First-principles data

monoclinic LuCuTe$_2$ (P2$_1$/m) | HSE06 | calculated least direct gap: 1.26 eV
orthorhombic BeCr$_2$S$_4$ (Pnma) | r2SCAN | calculated least direct gap: 0.99 eV
trigonal KLaHf$_2$S$_6$ (P-31m) | HSE06 | calculated least direct gap: 3.15 eV
tetragonal NaMnSb (P4/nmm) | HSE06 | calculated least direct gap: 1.71 eV | density: 4.32 g/cm³ [lab value: density 4.39 g/cm³ (Cu2Sb type, measured density)]
Ca6GaN5 (P63/mcm) | r2SCANh | calculated least direct gap: 1.77 eV | density: 3.05 g/cm³ | energy above competing phases: -18 meV/atom
rhombohedral Ba$_2$CuO$_2$Cl (R3m) | r2SCAN+rVV10 | calculated least direct gap: 2.62 eV
monoclinic V$_2$MoO$_8$ (C2) | r2SCAN | calculated least direct gap: 2.91 eV
half-Heusler ScPtSb | r2SCAN | calculated least direct gap: 1.07 eV
monoclinic AlTi$_3$N$_5$ (Cm) | HSE06 | calculated least direct gap: 1.81 eV
monoclinic Rb$_3$BP$_2$ (C2/c) | HSE06 | calculated least direct gap: 2.57 eV
FeGaF6 (Imma) | PBE+U | calculated least direct gap: 3.31 eV
orthorhombic BrCl (Cmcm) | HSEsol | calculated least direct gap: 3.30 eV | density: 3.03 g/cm³ | energy above competing phases: 10 meV/atom
triclinic KSi$_3$AsSe$_5$ (P1) | HSE06 | calculated least direct gap: 2.56 eV
BeHfN2 (P3m1) | HSE06 | calculated least direct gap: 3.88 eV
triclinic Zn$_3$(SO$_4$)$_2$(TeO$_3$) (P1) | HSE06 | calculated least direct gap: 5.19 eV
Rb2Be2PtSe4 (C2/m) | HSE06 | calculated least direct gap: 2.75 eV
TiO$_2$-II | r2SCANh | calculated least direct gap: 3.98 eV | density: 4.37 g/cm³ | energy above competing phases: 9 meV/atom [lab value: density 4.33 g/cm³ (columbite TiO2-II); TiO2 (anatase, I41/amd): smallest direct gap 3.5 eV]
monoclinic OsAsTe (P2$_1$/c) | HSE06 | calculated least direct gap: 1.71 eV
hexagonal LuZnPS (P6$_3$mc) | HSE06 | calculated least direct gap: 3.17 eV
monoclinic NaAsTe$_2$ (C2/c) | HSE06 | calculated least direct gap: 1.31 eV
CsRbTeO3 (P-3m1) | HSE06 | calculated least direct gap: 4.82 eV
Mn4OSe3 (R3m) | HSE06 | calculated least direct gap: 2.48 eV
LiAgF4 (C2/m) | HSE06 | calculated least direct gap: 3.21 eV
rhombohedral KSi$_2$O$_4$Cl (R-3m) | r2SCAN+rVV10 | calculated least direct gap: 4.01 eV
CsBaCl3 (P4/mbm) | r2SCAN+rVV10 | calculated least direct gap: 5.48 eV
tetragonal CsY$_5$CoI$_8$ (P4/m) | r2SCAN+U+rVV10 | calculated least direct gap: 0.33 eV
trigonal Li$_2$ZrN$_2$ (P-3m1) | HSE06 | calculated least direct gap: 3.59 eV | density: 4.42 g/cm³ | energy above competing phases: -115 meV/atom
LiGaI4 (P21/c) | HSE06+D3 | calculated least direct gap: 3.41 eV | density: 4.79 g/cm³ | energy above competing phases: -25 meV/atom
MgBP3O10 (C2) | HSE06 | calculated least direct gap: 6.91 eV | density: 2.63 g/cm³
ZnWN2 (P63/mmc) | r2SCAN | calculated least direct gap: 1.80 eV
triclinic NbS$_2$Br$_2$ (P-1) | HSE06 | calculated least direct gap: 2.47 eV
rhombohedral Rb$_3$K$_2$Au$_4$Cl (R-3m) | HSE06 | calculated least direct gap: 2.49 eV